Computed values

Compound	Space group	Method	Result
GaZrBr7	Pc	r2SCAN+rVV10	average Bader charge of Ga 1.40 e; average Bader charge of Zr 2.20 e; average Bader charge of Br -0.51 e
orthorhombic BaPdAl	Pbcm, orthorhombic	r²SCAN	average Bader charge of Ba 1.05 e; average Bader charge of Pd -1.99 e; average Bader charge of Al 0.93 e
trigonal LiMgScBr6	P-31c, trigonal	r2SCAN+rVV10	average Bader charge of Li 0.92 e; average Bader charge of Mg 1.72 e; average Bader charge of Sc 1.93 e; average Bader charge of Br -0.76 e
orthorhombic Ti6FeRu5	Immm, orthorhombic	r²SCAN	average Bader charge of Ti 1.43 e; average Bader charge of Fe -1.00 e; average Bader charge of Ru -1.51 e
tetragonal FeVSe2	P-4m2, tetragonal	r2SCAN+rVV10	average Bader charge of Fe 0.46 e; average Bader charge of V 1.18 e; average Bader charge of Se -0.82 e
tetragonal HoRu4B4	I41/acd, tetragonal	r²SCAN	average Bader charge of Ho 1.72 e; average Bader charge of Ru -0.19 e; average Bader charge of B -0.24 e
orthorhombic zinc orthotitanate	Imma, orthorhombic	r²SCAN	average Bader charge of Zn 1.36 e; average Bader charge of Ti 2.34 e; average Bader charge of O -1.26 e
monoclinic Hg3Se2Br2	C2/m, monoclinic	r2SCAN+rVV10	average Bader charge of Hg 0.52 e; average Bader charge of Se -0.21 e; average Bader charge of Br -0.58 e
orthorhombic Na2CoF4	Pbam, orthorhombic	r2SCAN+U	average Bader charge of Na 0.90 e; average Bader charge of Co 1.52 e; average Bader charge of F -0.83 e
orthorhombic Y2Fe2Rh2IrB4	Fmmm, orthorhombic	r²SCAN	average Bader charge of Y 1.76 e; average Bader charge of Fe 0.24 e; average Bader charge of Rh -0.78 e; average Bader charge of Ir -1.21 e; average Bader charge of B -0.31 e
monoclinic Hf4CoAuP2	Pm, monoclinic	r²SCAN	average Bader charge of Hf 1.59 e; average Bader charge of Co -1.47 e; average Bader charge of Au -1.69 e; average Bader charge of P -1.59 e
Ta8CN7	Fm-3m	r²SCAN	average Bader charge of Ta 1.95 e; average Bader charge of C -2.17 e; average Bader charge of N -1.92 e